When NaAg₃Br₄ (I-42m) is calculated with r2SCAN+rVV10, the V/N is 31 Å^3/atom.
We ran r2SCAN+U on Na₂TlNpBr₆ (R3) and found that its V/N is 34 Å^3/atom.